First-principles data

1. Al2ScF9 (P-3m1, #164): r2SCAN wavenumber of the most intense infrared band 608 cm-1, IR intensity of the most intense mode 2015 km/mol, ΣI_IR 5093 km/mol, maximum polar-mode LO frequency ω_LO 769 cm-1
2. Ca2TeO5 (C2/c, #15): r2SCAN energy above the hull (EAH) 8 meV atom⁻¹, atomization energy per atom 4.95 eV/atom, density 4.50 g/cm³, formation energy per atom including spin-orbit coupling -2.362 eV/atom
3. Sr2GeO4 (Fddd), at 600 K: r2SCAN 50% thermal conductivity accumulation frequency 57 cm-1, 90% thermal conductivity accumulation frequency 137 cm-1
4. Si2BP (I-42d), electrons: HSE06 + spin-orbit coupling thermopower at 300 K for a doping level of 1e+18 cm⁻³ -443 μV/K, thermopower at 300 K for a doping level of 1e+19 cm⁻³ -254 μV/K, thermopower at 300 K for a doping level of 1e+20 cm⁻³ -105 μV/K, thermopower at 300 K for a doping level of 1e+21 cm⁻³ -26 μV/K